Computed values

| crystal | system | functional | remark | principal ¹⁷⁷Hf hyperfine value (smallest in size) [MHz] | principal ¹⁷⁷Hf hyperfine value (middle in size) [MHz] | principal ¹⁷⁷Hf hyperfine value (largest in size) [MHz] |
|---|---|---|---|---|---|---|
| baddeleyite-type HfO<sub>2</sub> | H<sub>i</sub>–N<sub>O</sub> center, charge +1, spin 1/2, on the O site with 3 Hf at a mean 2.08 Å, about C1 symmetry, nucleus: Hf with 6 O at 2.03 to 2.21 Å and 1 N at 2.50 Å, 2.5 Å from the atom with the most spin | HSE06 hybrid DFT | this charge is never the stable one; the isotropic part lacks core polarization | -0.55 | -0.78 | 17.1 |